ordered In0.5Ga0.5N (11-20) (R-3m, No. 166) (9.4 Å thick) was studied in optB88-vdW, where its work function equals 4.98 eV.
SnSiO4 (P-421m) was studied in HSE06@PBE, where its theoretical smallest direct gap equals 3.575 eV.
SnO2 (I4/m) was studied in PBE, where its lattice constant a equals 10.81 Å, its lattice constant c equals 3.233 Å, its density equals 5.296 g/cm³, its mean distance to the nearest neighbour equals 2.085 Å and its shortest distance between two atoms equals 2.075 Å. In experiments on SnO2 (cassiterite, P42/mnm), the density is 6.992 g/cm³ (299 K, X-ray diffraction).
InAl3AsBi3 (Cm) was studied in r²SCAN+rVV10, where its theoretical band gap equals 0.00 eV.